Relaxed structures from a DFT study of Mn substituting for Al at the Σ5 (310)[001] symmetric tilt grain boundary in θ-CuAl2

They can include metastable forms and reference structures, such as a clean host or a free molecule. Learned potentials proposed many of the starting structures, and made any amorphous part.

A bicrystal and its third vector (Al111Cu56Mn, net moment 4.1 μB), relaxed in r2SCAN:
168
Lattice="9.5995 0 0 -2.3999 9.4891 0.0002 0.0001 0.0005 26.6886" pbc="T T T"
Cu 1.184 1.058 0.001
Cu 3.59 1.056 0.001
Cu 5.984 1.057 0.001
Cu 8.389 1.056 0.001
Al -0.013 3.391 0.001
Al 4.786 3.391 0.001
Al 2.387 5.227 0.001
Al 7.186 5.225 0.001
Al -0.013 6.385 0.001
Al 4.788 6.387 0.001
Al 2.384 8.302 0.001
Al 7.184 8.304 0.001
Al -0.014 8.804 1.517
Al 4.785 8.804 1.519
Al 2.389 2.549 1.648
Al 7.188 2.55 1.647
Cu -1.186 4.742 1.987
Cu 1.161 4.739 1.988
Cu 3.613 4.742 1.988
Cu 5.96 4.741 1.989
Al -0.014 0.726 2.248
Al 4.786 0.727 2.249
Al 2.386 6.944 2.271
Al 7.185 6.944 2.27
Al -0.016 3.114 3.516
Al 4.784 3.114 3.517
Al -0.013 6.297 3.619
Al 4.786 6.297 3.621
Cu -1.21 8.555 3.79
Cu 1.182 8.558 3.791
Cu 3.589 8.558 3.793
Cu 5.98 8.558 3.792
Al 2.385 1.298 4.083
Al 7.185 1.3 4.081
Al 2.386 4.499 4.217
Al 7.186 4.5 4.217
Al 2.386 6.933 5.382
Al 7.181 6.931 5.385
Al -0.015 0.591 5.467
Al 4.785 0.594 5.468
Cu 1.186 2.829 5.734
Cu 3.583 2.831 5.734
Cu 5.986 2.832 5.733
Cu 8.382 2.828 5.735
Al -0.016 5.073 6.001
Al 4.786 5.078 6.007
Al -0.015 8.289 6.052
Al 4.785 8.296 6.059
Al 2.385 1.189 7.289
Al 7.181 1.196 7.3
Al 2.384 4.409 7.35
Al 7.183 4.412 7.349
Cu -1.214 6.653 7.616
Cu 1.183 6.653 7.612
Cu 3.584 6.661 7.618
Cu 5.982 6.66 7.625
Al 2.386 8.897 7.882
Al 7.182 8.894 7.88
Al -0.013 2.552 7.967
Al 4.783 2.556 7.966
Al -0.019 4.989 9.136
Al 4.783 4.992 9.135
Al -0.015 8.184 9.263
Al 4.78 8.194 9.274
Cu 1.187 0.918 9.544
Cu 3.581 0.926 9.545
Cu 5.987 0.942 9.567
Cu 8.378 0.937 9.567
Al 2.383 3.182 9.735
Al 7.181 3.197 9.738
Al 2.382 6.385 9.833
Al 7.189 6.37 9.842
Al 0.008 2.544 11.065
Al 4.758 2.554 11.079
Al 2.379 8.767 11.097
Al 7.189 8.765 11.101
Cu 1.207 4.75 11.343
Cu 3.555 4.759 11.339
Cu 6.008 4.747 11.374
Cu 8.357 4.733 11.383
Al -0.019 6.925 11.69
Al 4.778 6.942 11.707
Al 2.386 0.654 11.817
Al 7.18 0.716 11.845
Al 0.046 1.186 13.345
Al 4.727 1.178 13.345
Mn 2.402 2.982 13.338
Al 7.171 3.148 13.345
Al 0.035 4.183 13.346
Al 4.734 4.244 13.346
Al 2.378 6.025 13.346
Al 7.177 6.095 13.345
Cu -1.222 8.396 13.345
Cu 1.193 8.374 13.345
Cu 3.577 8.444 13.345
Cu 5.983 8.459 13.345
Al 7.18 0.716 14.846
Al 2.386 0.658 14.872
Al -0.02 6.925 15.001
Al 4.778 6.942 14.984
Cu 6.008 4.748 15.317
Cu 8.357 4.733 15.308
Cu 1.207 4.751 15.348
Cu 3.555 4.76 15.352
Al 0.008 2.544 15.625
Al 4.758 2.554 15.611
Al 2.379 8.768 15.594
Al 7.189 8.766 15.59
Al 7.189 6.371 16.848
Al 2.382 6.386 16.858
Al 2.383 3.183 16.955
Al 7.181 3.197 16.953
Cu 1.187 0.919 17.146
Cu 3.581 0.927 17.145
Cu 5.987 0.943 17.124
Cu 8.378 0.937 17.124
Al -0.015 8.185 17.427
Al 4.78 8.195 17.417
Al -0.019 4.99 17.554
Al 4.783 4.992 17.556
Al -0.013 2.552 18.724
Al 4.783 2.557 18.725
Al 2.386 8.897 18.809
Al 7.182 8.895 18.81
Cu -1.214 6.654 19.074
Cu 1.183 6.653 19.079
Cu 3.584 6.662 19.072
Cu 5.982 6.66 19.065
Al 2.384 4.41 19.341
Al 7.183 4.413 19.342
Al 2.385 1.19 19.401
Al 7.181 1.197 19.391
Al -0.015 8.29 20.639
Al 4.785 8.297 20.631
Al -0.016 5.074 20.69
Al 4.786 5.078 20.684
Cu 1.186 2.83 20.957
Cu 3.583 2.832 20.957
Cu 5.986 2.833 20.957
Cu 8.382 2.829 20.956
Al -0.015 0.591 21.223
Al 4.785 0.595 21.222
Al 2.386 6.934 21.309
Al 7.181 6.932 21.306
Al 2.386 4.5 22.473
Al 7.186 4.501 22.473
Al 2.385 1.299 22.607
Al 7.185 1.301 22.609
Cu -1.21 8.556 22.901
Cu 1.182 8.559 22.899
Cu 3.589 8.558 22.898
Cu 5.98 8.559 22.898
Al -0.013 6.298 23.072
Al 4.786 6.298 23.069
Al -0.016 3.115 23.174
Al 4.784 3.115 23.174
Al -0.014 0.728 24.442
Al 4.786 0.728 24.442
Al 2.386 6.945 24.42
Al 7.185 6.945 24.421
Cu -1.186 4.743 24.704
Cu 1.162 4.74 24.702
Cu 3.613 4.743 24.703
Cu 5.96 4.742 24.702
Al 2.389 2.55 25.043
Al 7.188 2.551 25.043
Al -0.014 8.805 25.173
Al 4.786 8.805 25.172

A bicrystal and its third vector (Al55Cu28Mn, net moment 4 μB), relaxed in r2SCAN:
84
Lattice="4.7997 0 -0.0001 2.3999 9.4891 0.0001 -0.0003 0.0003 26.6622" pbc="T T T"
Cu 1.194 1.042 0.002
Cu 3.599 1.042 0.002
Al 4.797 3.378 0.002
Al 2.396 5.215 0.002
Al 4.797 6.371 0
Al 2.397 8.289 0.002
Al 4.797 8.787 1.515
Al 2.397 2.537 1.646
Cu 3.623 4.729 1.987
Cu 5.971 4.729 1.987
Al 4.797 0.717 2.246
Al 2.397 6.934 2.269
Al 4.797 3.103 3.514
Al 4.797 6.292 3.611
Cu 3.601 8.55 3.788
Cu 5.993 8.55 3.788
Al 2.397 1.29 4.081
Al 2.397 4.495 4.212
Al 2.397 6.925 5.377
Al 4.797 0.59 5.459
Cu 1.2 2.828 5.731
Cu 3.594 2.828 5.73
Al 4.797 5.074 5.998
Al 4.797 8.291 6.049
Al 2.397 1.188 7.288
Al 2.397 4.414 7.343
Cu 3.597 6.659 7.611
Cu 5.995 6.659 7.611
Al 2.397 8.898 7.876
Al 4.797 2.56 7.959
Al 4.795 5.001 9.131
Al 4.797 8.202 9.254
Cu 1.2 0.94 9.546
Cu 3.593 0.941 9.545
Al 2.395 3.195 9.74
Al 2.395 6.391 9.829
Al 4.795 2.566 11.061
Al 2.396 8.779 11.086
Cu 1.219 4.762 11.345
Cu 3.569 4.762 11.344
Al 4.794 6.943 11.677
Al 2.396 0.701 11.822
Al 4.793 1.198 13.333
Mn 2.39 3.034 13.332
Al 4.792 4.197 13.333
Al 2.394 6.03 13.333
Cu 3.588 8.417 13.333
Cu 6.002 8.415 13.333
Al 2.395 0.703 14.843
Al 4.794 6.943 14.989
Cu 1.219 4.762 15.32
Cu 3.569 4.762 15.322
Al 4.795 2.566 15.604
Al 2.396 8.78 15.579
Al 2.396 6.391 16.836
Al 2.396 3.195 16.926
Cu 1.2 0.94 17.12
Cu 3.593 0.941 17.12
Al 4.798 8.202 17.411
Al 4.796 5 17.535
Al 4.798 2.56 18.706
Al 2.397 8.898 18.79
Cu 3.598 6.659 19.056
Cu 5.996 6.658 19.055
Al 2.398 4.414 19.323
Al 2.398 1.188 19.377
Al 4.797 8.29 20.617
Al 4.798 5.073 20.667
Cu 1.201 2.827 20.935
Cu 3.595 2.828 20.935
Al 4.797 0.59 21.206
Al 2.397 6.924 21.289
Al 2.397 4.494 22.454
Al 2.398 1.29 22.585
Cu 3.601 8.55 22.878
Cu 5.993 8.549 22.877
Al 4.797 6.292 23.055
Al 4.797 3.102 23.151
Al 4.797 0.716 24.42
Al 2.397 6.934 24.397
Cu 3.622 4.729 24.679
Cu 5.97 4.729 24.679
Al 2.396 2.537 25.019
Al 4.796 8.787 25.151
